MnFe2Pd (I4/mmm) by RPA@PBEsol (remark: not the ground state; doubtful: it includes the strain energy of another functional's geometry) -> formation energy -0.01 eV per atom
La6BiS12 (R-3) by MACE-MPA-0 (machine-learned potential) -> formation energy -1.71 eV per atom
VWMo2Si8 (P4/mmm) by r2SCAN meta-GGA -> formation energy -0.41 eV per atom
MoPtNi2 (I-4m2) by r2SCAN meta-GGA -> formation energy -0.17 eV per atom
GaIn3PAs3 (Cm) by HSE06 hybrid DFT -> formation energy -0.36 eV per atom
Al3In2As5 (Imm2) by TM -> formation energy -0.31 eV per atom
LaNi2B2 (C2/c) by r2SCAN meta-GGA -> formation energy -0.48 eV per atom
W3Ru (Pm-3n) by WC (remark: doubtful: it includes the strain energy of another functional's geometry) -> formation energy 0.09 eV per atom
TaHfW3 (I4mm) by rMS-RPBEl (remark: doubtful: it includes the strain energy of another functional's geometry) -> formation energy -0.01 eV per atom
NbW3S2Se6 (P3m1) by r2SCAN+D3(BJ)+SOC -> formation energy -0.76 eV per atom
TaPt (P4/nmm) by MS-B86bl -> formation energy -0.64 eV per atom
Pb3GeSn2 (P3m1) by r2SCAN meta-GGA -> formation energy 0.16 eV per atom